We ran strained cells' levels (r²SCAN, without spin-orbit coupling) on K2InGaSn4 in Cc (temperature: 900, bands: hse06, carriers: electrons, doping: 19) and found that its CBM deformation potential E$_{def}$ is 2.5 eV.
We ran DFT-r2SCAN on ScMnFe$_4$ in F$\bar{4}$3m and found that its formation energy per atom is 0.0 eV atom⁻¹.